Calculated properties

Task: estimate the r²SCAN+rVV10 result for CoTeBr (P3m1) (fixed RhTeBr cell).
Answer: bulk modulus B$_{0}$ 22 GPa